Simulation summary

At the r²SCAN+rVV10 level, the reaction AlMe2(OiPr) → AlMe(OiPr)* + Me* (AlMe2(OiPr) = isopropoxodimethylaluminium) at a full inhibitor layer of acetylacetone (enol) (bound by Hacac → C5H7O2* + ½ H2; 2.7 per nm²) on bare Cu(111) (1.48 nm² cell) (remark: the inhibitors move aside, over an unknown barrier) shows a reacting Al···C separation at the transition state of 2.44 Å, a reacting Al···Cu separation at the transition state of 2.51 Å and a reacting C···Cu separation at the transition state of 2.13 Å.